| Compound | Symmetry | System | Theory | Result |
|---|---|---|---|---|
| GeO7SiY2 | Cm, No. 8 | F dopant on an O site (site 5 of 5), 1 in 21 | SevenNet-l3i5+D3(BJ) (machine-learned potential) | energy of substitution 0.97 eV |
| MoSi6W2 | C222, No. 21 | neutral Si vacancy defect (next to 3 Mo, 5 Si and 2 W), 36-atom cell, from the pure elements | DFT (PBE) | defect formation energy 0.98 eV |